Simulation summary

When monoclinic Cd2Ru3O8 (#12) is calculated with MACE-MPA-0 (machine-learned potential), the average volume per atom is 12.6 Å³/atom. When hexagonal Mg7P3 (#186) is calculated with PET-OMat-S (machine-learned potential), the average volume per atom is 19.8 Å³/atom.